Within B2GP-PLYP-D3(BJ)//ωB97X-D3(BJ), the gas-phase dissociative electron attachment e⁻ + Nb(tBu)F4 → Nb(tBu)F3 + F⁻ (remark: not checked against measurements) is found to have a thermochemical threshold energy at 0 K of 2.00 eV.
the gas-phase dissociative ionization e⁻ + Zr(GeH3)(NMe2)3 → Zr(GeH3)(NMe2)2 + NMe2⁺ (rearranged) + 2 e⁻ was studied in r²SCAN-D4//ωB97X-D3(BJ) (remark: not checked against measurements), where its thermochemical threshold energy at 0 K equals 9.77 eV.
the gas-phase ion-pair formation e⁻ + LaCl2(OtBu) → LaCl2⁺ + OtBu⁻ + e⁻ was studied in r²SCAN-D4//ωB97X-D3(BJ) (remark: not checked against measurements), where its thermochemical threshold energy at 0 K equals 9.08 eV.
the gas-phase dissociative ionization e⁻ + WOCl₄(thf) → WCl₄(thf)⁺ + O + 2 e⁻ (thf: tetrahydrofuran) was studied in B2GP-PLYP-D3(BJ)//ωB97X-D3(BJ) (remark: not checked against measurements), where its thermochemical threshold energy at 0 K equals 13.37 eV.